Simulation summary

Compound, Case, Functional, Remark, Trap level Et − Ev (+/0) [eV], Trap depth Ec − Et (+/0) [eV]
Si, "interstitial Ge atom (Ge_i), spin magnetic moments of 1 and 0 μB in charge states +1 and 0, respectively, metastable in charge state +1", DD-r²SCAN, one charge is never the lowest (negative U), 0.33, 0.81